First-principles data

At the mBEEF level, the (10-10) surface of PtAgBi2 (space group P-3m1) (11.5 Å film) shows an electronic DOS in a window of about ±0.2 eV centered on the Fermi energy of 0.412 states/eV per atom.